A neutral Cr vacancy (VCr) in Cr2Ru (Fd-3m) (24-atom cell) was studied in DFT-HSE06, where its electronic DOS in a window of about ±0.4 eV centered on the Fermi energy equals 0.702 states/eV per atom.